compound & case & theory & remark & result \\
\hline
a-In–Ga–Zn–O with cation ratio In:Ga:Zn = 4:1:1 & O atom (bonded to 2 In and 1 Ga; 1.81 Å from the defect) at interstitial H (charge +1; as a hydroxyl; nearest metals Ga at 2.5 Å, In at 2.5 Å, In at 2.5 Å, Zn at 2.7 Å and In at 3.3 Å) & HSE06 on r²SCAN geometries & such values missed their lab check; a learned potential made the glass & C_Q (e²qQ/h) of ¹⁷O 2.57 MHz \\
a-In–Ga–Zn–O with cation ratio In:Ga:Zn = 3:1:2 & O atom (bonded to 3 In and 1 Zn; 3.45 Å from the defect) at an O vacancy (charge +2; the missing O was bonded to 2 In and 1 Zn; nearest metals Zn at 2.0 Å, In at 2.3 Å, In at 2.6 Å, Ga at 3.2 Å and Zn at 3.3 Å) & r2SCAN & such values missed their lab check; a learned potential made the glass & C_Q (e²qQ/h) of ¹⁷O 4.31 MHz; asymmetry parameter η of the electric field gradient tensor 0.40 \\
a-InGaZnO$_{4}$ model prepared by cooling at 270 K/ps & O atom (bonded to 2 In, 1 Ga and 1 Zn; 2.74 Å from the defect) at an O vacancy (charge 0; the missing O was bonded to 2 In and 1 Ga; nearest metals In at 1.0 Å, In at 2.2 Å, Ga at 2.9 Å, Ga at 3.4 Å and Zn at 3.7 Å) & HSE06 on r²SCAN geometries & such values missed their lab check; a learned potential made the glass; the structure isn't a minimum in HSE06 & C_Q (e²qQ/h) of ¹⁷O 3.10 MHz \\
amorphous In-Ga-Zn oxide (In:Ga:Zn = 1:3:6) & O atom (bonded to 1 In and 3 Zn; 3.43 Å from the defect) at interstitial H (charge -1; as a hydroxyl; nearest metals Zn at 2.4 Å, Ga at 2.4 Å, Zn at 2.6 Å, Ga at 2.9 Å and Zn at 3.2 Å) & LAK on r²SCAN geometries & such values missed their lab check; a learned potential made the glass; it may ionize in a larger cell; metals trap two of the electrons, and in HSE06 such forms are almost never as stable as charge +1 & C_Q (e²qQ/h) of ¹⁷O 1.74 MHz \\
a-In–Ga–Zn–O with cation ratio In:Ga:Zn = 2:1:1 & O atom (bonded to 4 In; 3.21 Å from the defect) at interstitial H (charge -1; as H on metal; nearest metals Ga at 1.5 Å, In at 2.3 Å, In at 2.9 Å, In at 3.1 Å and In at 3.3 Å) & r2SCAN & such values missed their lab check; a learned potential made the glass; usually not the lowest form at this charge; includes a lasting rearrangement of the glass & C_Q (e²qQ/h) of ¹⁷O 2.88 MHz; asymmetry parameter η of the electric field gradient tensor 0.89 \\
amorphous Ga-Zn-O with Ga:Zn = 1:5 & O atom (bonded to 4 Zn; 3.04 Å from the defect) at interstitial H (charge +1; as a hydroxyl; nearest metals Zn at 2.3 Å, Zn at 2.4 Å, Zn at 2.5 Å, Zn at 2.7 Å and Zn at 2.7 Å) & HSE06 on r²SCAN geometries & such values missed their lab check; a learned potential made the glass; includes a lasting rearrangement of the glass; the sign means little, as η is near 1 & C_Q (e²qQ/h) of ¹⁷O -2.33 MHz \\
a-In–Ga–Zn–O with cation ratio In:Ga:Zn = 4:2:3 & O atom (bonded to 2 In and 1 Ga; 2.67 Å from the defect) at interstitial H (charge -1; as H on metal; nearest metals Ga at 1.6 Å, Zn at 2.0 Å, In at 2.7 Å, Zn at 3.0 Å and Zn at 3.3 Å) & LAK on r²SCAN geometries & such values missed their lab check; a learned potential made the glass; usually not the lowest form at this charge & C_Q (e²qQ/h) of ¹⁷O 4.87 MHz \\
amorphous Ga-Zn-O with Ga:Zn = 2:1 & O atom (bonded to 3 Ga; 2.88 Å from the defect) at an O vacancy holding one H (charge +1; as H on metal; the missing O was bonded to 2 Ga and 1 Zn; nearest metals Ga at 1.8 Å, Zn at 2.2 Å, Ga at 2.8 Å, Ga at 3.1 Å and Ga at 3.3 Å) & HSE06 on r²SCAN geometries & such values missed their lab check; a learned potential made the glass & C_Q (e²qQ/h) of ¹⁷O 6.33 MHz \\
a-In–Ga–Zn–O with cation ratio In:Ga:Zn = 2:2:1 & O atom (bonded to 1 In, 2 Ga and 1 Zn at 1.93 to 2.35 Å), non-defective cell, melt-quench realization 1 & r2SCAN & such values missed their lab check; a learned potential made the glass & C_Q (e²qQ/h) of ¹⁷O 4.58 MHz; asymmetry parameter η of the electric field gradient tensor 0.57 \\
a-In–Ga–Zn–O with cation ratio In:Ga:Zn = 2:1:2 & O atom (bonded to 1 In and 2 Ga; to 2 In and 2 Ga without the defect; 1.99 Å from the defect) at an O vacancy holding one H (charge +1; as H on metal; the missing O was bonded to 1 In and 2 Ga; nearest metals Ga at 2.1 Å, Ga at 2.4 Å, In at 2.7 Å, Zn at 3.2 Å and Zn at 3.2 Å) & r2SCAN & such values missed their lab check; a learned potential made the glass & C_Q (e²qQ/h) of ¹⁷O 3.91 MHz; asymmetry parameter η of the electric field gradient tensor 0.68 \\
amorphous In-Ga-Zn oxide (In:Ga:Zn = 1:1:4) & O atom (bonded to 2 Ga and 1 Zn; 2.65 Å from the defect) at interstitial H (charge -1; as a hydroxyl; nearest metals Ga at 2.5 Å, Zn at 2.6 Å, Zn at 2.6 Å, In at 2.6 Å and Zn at 2.7 Å) & r2SCAN & such values missed their lab check; a learned potential made the glass; it may ionize in a larger cell; metals trap two of the electrons, and in HSE06 such forms are almost never as stable as charge +1 & C_Q (e²qQ/h) of ¹⁷O 5.41 MHz; asymmetry parameter η of the electric field gradient tensor 0.32 \\
a-In–Ga–Zn–O with cation ratio In:Ga:Zn = 1:1:2 & O atom (bonded to 1 In and 3 Zn at 2.00 to 2.12 Å), non-defective cell, melt-quench realization 2 & LAK on r²SCAN geometries & such values missed their lab check; a learned potential made the glass & C_Q (e²qQ/h) of ¹⁷O 4.16 MHz \\
amorphous In-Zn-O with In:Zn = 1:3 & O atom (bonded to 1 In and 3 Zn; 3.71 Å from the defect) at an O vacancy (charge 0; the missing O was bonded to 2 In and 2 Zn; nearest metals In at 1.4 Å, Zn at 2.1 Å, In at 2.7 Å, Zn at 3.2 Å and Zn at 3.3 Å) & LAK on r²SCAN geometries & such values missed their lab check; a learned potential made the glass; includes a lasting rearrangement of the glass; the sign means little, as η is near 1 & C_Q (e²qQ/h) of ¹⁷O -1.42 MHz \\
a-In–Ga–Zn–O with cation ratio In:Ga:Zn = 5:1:3 & O atom (bonded to 3 In and 1 Ga; 3.19 Å from the defect) at interstitial H (charge -1; as H on metal; nearest metals In at 1.8 Å, Ga at 2.0 Å, Ga at 2.6 Å, Zn at 2.8 Å and In at 3.4 Å) & HSE06 on r²SCAN geometries & such values missed their lab check; a learned potential made the glass; usually not the lowest form at this charge & C_Q (e²qQ/h) of ¹⁷O -3.25 MHz \\
a-In–Ga–Zn–O with cation ratio In:Ga:Zn = 1:2:1 & O atom (bonded to 2 In and 1 Ga; to 1 In, 1 Ga and 1 Zn without the defect; 2.47 Å from the defect) at interstitial H (charge -1; as a hydroxyl; nearest metals In at 2.6 Å, Ga at 2.6 Å, In at 2.6 Å, Ga at 2.9 Å and Ga at 3.3 Å) & HSE06 on r²SCAN geometries & such values missed their lab check; a learned potential made the glass; metals trap two of the electrons, and in HSE06 such forms are almost never as stable as charge +1; includes a lasting rearrangement of the glass & C_Q (e²qQ/h) of ¹⁷O -3.60 MHz \\
amorphous In-Ga-Zn oxide (In:Ga:Zn = 1:3:2) & O atom (bonded to 1 In, 1 Ga and 2 Zn; 2.93 Å from the defect) at an O vacancy holding one H (charge -1; as H on metal; the missing O was bonded to 1 In, 1 Ga and 1 Zn; nearest metals Zn at 1.5 Å, Ga at 1.6 Å, In at 2.4 Å, Ga at 3.1 Å and Zn at 3.3 Å) & r2SCAN & such values missed their lab check; a learned potential made the glass; the structure isn't a minimum in HSE06; metals trap two of the electrons, and in HSE06 such forms are almost never as stable as charge +1 & C_Q (e²qQ/h) of ¹⁷O -2.27 MHz; asymmetry parameter η of the electric field gradient tensor 0.67 \\
amorphous In-Ga-O with In:Ga = 2:1 & O atom (of a hydroxyl; neighbours In at 2.11 Å (which has 5 O), In at 2.25 Å (5 O), In at 2.31 Å (6 O); H at 0.989 Å; 0.99 Å from the defect) at interstitial H (charge +1; as a hydroxyl; nearest metals In at 2.5 Å, In at 2.6 Å, Ga at 2.6 Å, In at 2.6 Å and In at 2.7 Å) & r2SCAN & such values missed their lab check; a learned potential made the glass & C_Q (e²qQ/h) of ¹⁷O -4.39 MHz; asymmetry parameter η of the electric field gradient tensor 0.51 \\
a-In–Ga–Zn–O with cation ratio In:Ga:Zn = 2:1:3 & O atom (bonded to 1 Ga and 2 Zn; 3.12 Å from the defect) at an O vacancy holding one H (charge +1; as H on metal; the missing O was bonded to 1 In, 1 Ga and 2 Zn; nearest metals Ga at 1.8 Å, Zn at 2.0 Å, Zn at 2.4 Å, In at 2.6 Å and Zn at 3.5 Å) & HSE06 on r²SCAN geometries & such values missed their lab check; a learned potential made the glass & C_Q (e²qQ/h) of ¹⁷O -3.92 MHz \\
Ga$_{2}$O$_{3}$ (amorphous) & O atom (bonded to 3 Ga at 1.88 to 1.91 Å), non-defective cell, melt-quench realization 4 & r²SCAN with semicore states & such values missed their lab check; a learned potential made the glass & C_Q (e²qQ/h) of ¹⁷O 6.05 MHz \\
a-In–Ga–Zn–O with cation ratio In:Ga:Zn = 10:1:1 & O atom (bonded to 3 In and 1 Zn; 2.90 Å from the defect) at interstitial H (charge +1; as a hydroxyl; nearest metals In at 2.5 Å, In at 2.6 Å, Zn at 2.8 Å, In at 3.1 Å and Ga at 3.3 Å) & LAK on r²SCAN geometries & such values missed their lab check; a learned potential made the glass & C_Q (e²qQ/h) of ¹⁷O 2.33 MHz \\
amorphous In-Ga-O with In:Ga = 3:1 & O atom (bonded to 3 In and 1 Ga; 2.40 Å from the defect) at interstitial H (charge +1; as a hydroxyl; nearest metals Ga at 2.4 Å, In at 2.5 Å, Ga at 2.5 Å, In at 2.6 Å and In at 3.3 Å) & r2SCAN & such values missed their lab check; a learned potential made the glass & C_Q (e²qQ/h) of ¹⁷O -0.85 MHz; asymmetry parameter η of the electric field gradient tensor 0.50 \\
amorphous In2O3 & O atom (of a hydroxyl; neighbours In at 2.23 Å (which has 6 O), In at 2.28 Å (6 O), In at 2.29 Å (6 O); H at 0.986 Å; 0.99 Å from the defect) at interstitial H (charge +1; as a hydroxyl; nearest metals In at 2.9 Å, In at 2.9 Å, In at 2.9 Å, In at 3.1 Å and In at 3.1 Å) & r2SCAN & such values missed their lab check; a learned potential made the glass & C_Q (e²qQ/h) of ¹⁷O -5.37 MHz; asymmetry parameter η of the electric field gradient tensor 0.26 \\
a-In–Ga–Zn–O with cation ratio In:Ga:Zn = 5:1:6 & O atom (bonded to 1 In, 1 Ga and 2 Zn; 2.82 Å from the defect) at an O vacancy (charge 0; the missing O was bonded to 1 In, 1 Ga and 1 Zn; nearest metals Zn at 1.5 Å, Ga at 1.7 Å, In at 2.7 Å, Zn at 3.2 Å and Zn at 3.4 Å) & HSE06 on r²SCAN geometries & such values missed their lab check; a learned potential made the glass; it may ionize in a larger cell & C_Q (e²qQ/h) of ¹⁷O 2.56 MHz \\
amorphous In-Ga-Zn oxide (In:Ga:Zn = 2:3:1) & O atom (bonded to 1 In and 2 Ga; 3.71 Å from the defect) at interstitial H (charge +1; as a hydroxyl; nearest metals Ga at 2.4 Å, Ga at 2.5 Å, Ga at 2.8 Å, Ga at 2.8 Å and In at 3.2 Å) & r2SCAN & such values missed their lab check; a learned potential made the glass & C_Q (e²qQ/h) of ¹⁷O 5.27 MHz; asymmetry parameter η of the electric field gradient tensor 0.45 \\
amorphous In-Zn-O with In:Zn = 1:2 & O atom (bonded to 1 In and 3 Zn; 3.47 Å from the defect) at interstitial H (charge +1; as a hydroxyl; nearest metals Zn at 2.4 Å, Zn at 2.6 Å, Zn at 2.6 Å, Zn at 2.6 Å and Zn at 2.7 Å) & HSE06 on r²SCAN geometries & such values missed their lab check; a learned potential made the glass; the structure isn't a minimum in HSE06 & C_Q (e²qQ/h) of ¹⁷O -1.40 MHz \\
amorphous In-Zn-O with In:Zn = 1:1 & O atom (bonded to 2 In and 2 Zn; 2.69 Å from the defect) at interstitial H (charge +1; as a hydroxyl; nearest metals Zn at 2.5 Å, Zn at 2.5 Å, In at 2.8 Å, In at 2.9 Å and In at 3.1 Å) & r2SCAN & such values missed their lab check; a learned potential made the glass & C_Q (e²qQ/h) of ¹⁷O 3.53 MHz; asymmetry parameter η of the electric field gradient tensor 0.11 \\
amorphous In-Ga-O with In:Ga = 1:1 & O atom (bonded to 1 In and 2 Ga; 1.85 Å from the defect) at interstitial H (charge +1; as a hydroxyl; nearest metals In at 2.6 Å, Ga at 2.8 Å, In at 2.8 Å, Ga at 3.0 Å and Ga at 3.0 Å) & LAK on r²SCAN geometries & such values missed their lab check; a learned potential made the glass & C_Q (e²qQ/h) of ¹⁷O 3.34 MHz \\
a-In–Ga–Zn–O with cation ratio In:Ga:Zn = 3:1:1 & O atom (bonded to 2 In and 2 Ga; 2.44 Å from the defect) at an O vacancy holding two H (charge 0; as two H on metals; the missing O was bonded to 1 In and 3 Zn; nearest metals Zn at 1.9 Å, Zn at 2.1 Å, In at 2.1 Å, Zn at 2.8 Å and Zn at 3.3 Å) & HSE06 on r²SCAN geometries & such values missed their lab check; a learned potential made the glass & C_Q (e²qQ/h) of ¹⁷O 2.77 MHz \\